DFT results

formula, case, theory, remark, result
O2 as a molecular interstitial in an amorphous oxide with cation composition In:Zn = 5:1, "at a site beside a void where it rests at charge 0 as a triplet O2 molecule, with O bonded to In at 2.37 Å, In at 2.44 Å, and O bonded to no metal", DD-PBE0, "a learned potential made the glass; not checked against measurements, and a related check on crystals missed; one site in one model; includes a lasting rearrangement of the glass", effective U parameter (correlation energy) 0.62 eV
bare TiN(100), "reaction Ru(tmm)(CO)3 → Ru(tmm)(CO)2* + CO* (Ru(tmm)(CO)3 = tricarbonyl(trimethylenemethane)ruthenium) at a full inhibitor layer of pyrrole (bound by pyrrole → C4H4N* + ½ H2; 3.9 per nm²), 1.78 nm² cell, gas at 10 Pa", transition-state theory on rev-vdW-DF2//r2SCAN+rVV10, "not checked against measurements; from a constrained structure, not a true saddle; the inhibitors move aside, over an unknown barrier; with estimated vibrations", log10 of the rate constant of the reverse reaction in s⁻¹ at 250 °C 6.9